Simulation summary

Formula; Space group; Functional; Result
Ho(OH)2Cl; No. 11; r2SCAN+rVV10 shifted to the HSE06 gap; "refractive index (589 nm, nearly ⊥ bc plane) 1.79; refractive index for 589 nm light polarised parallel to the b-axis 1.84; principal refractive index at 589 nm (axis inclined 6° to c) 1.85"
K3Ca2TaO6; No. 12; r2SCAN shifted to the HSE06 gap; "RI (λ = 589 nm, ⊥ ab plane) 1.81; refractive index for 589 nm light polarised parallel to the b-axis 1.85; n (E ∥ a, λ = 589 nm) 1.85"
Fr2Mg3F8; C2/m; r2SCAN shifted to the HSE06 gap; "refractive index (589 nm, nearly ⊥ bc plane) 1.46; principal refractive index at 589 nm (axis inclined 5° to c) 1.47; refractive index for 589 nm light polarised parallel to the b-axis 1.48"
MnNBr3; C2/m; r2SCAN+U+rVV10 shifted to the HSE06 gap; "refractive index for 589 nm light polarised parallel to the b-axis 1.57; index of refraction at 589 nm along a principal axis tilted 43° from a 1.75; principal refractive index at 589 nm (axis inclined 44° to c) 2.44"
KBePO4; No. 33; r2SCAN shifted to the HSE06 gap; "n (E ∥ a, λ = 589 nm) 1.57; refractive index for 589 nm light polarised parallel to the b-axis 1.56; refractive index nc at 589 nm 1.56"
RbSr2CoO4; No. 63; r2SCAN+U shifted to the HSE06 gap; "n (E ∥ a, λ = 589 nm) 1.87; refractive index for 589 nm light polarised parallel to the b-axis 1.82; refractive index nc at 589 nm 1.96"
Na4CaGe2Se6; No. 5; r2SCAN+rVV10 shifted to the HSE06 gap; "n(589 nm) for E ⊥ bc 2.39; refractive index nc at 589 nm 2.47; refractive index for 589 nm light polarised parallel to the b-axis 2.49"
ordered Ta0.5Nb0.5RhSn; No. 6; r2SCAN shifted to the HSE06 gap; "principal refractive index at 589 nm (axis inclined 32° to c) 5.81; index of refraction at 589 nm along a principal axis tilted 13° from a 5.83; refractive index for 589 nm light polarised parallel to the b-axis 5.84"
RbAcSiS4; No. 11; r2SCAN+rVV10 shifted to the HSE06 gap; "principal refractive index at 589 nm (axis inclined 32° to c) 2.14; refractive index for 589 nm light polarised parallel to the b-axis 2.17; index of refraction at 589 nm along a principal axis tilted 14° from a 2.21"
DyMoB4; No. 55; r2SCAN shifted to the HSE06 gap; "n (E ∥ a, λ = 589 nm) 3.74; refractive index for 589 nm light polarised parallel to the b-axis 4.02; refractive index nc at 589 nm 3.83"
Ag3In3SnS8; No. 166; r2SCAN shifted to the HSE06 gap; "refractive index perpendicular to the c axis at 589 nm 3.04; refractive index nc at 589 nm 3.01"
C14H18F4I2N2S2; No. 2; r2SCAN+rVV10 shifted to the HSE06 gap; "index of refraction at 589 nm along a principal axis tilted 42° from a 1.68; refractive index n at 43° from [010] (λ = 589 nm) 1.80; principal refractive index at 589 nm (axis inclined 48° to c) 2.05"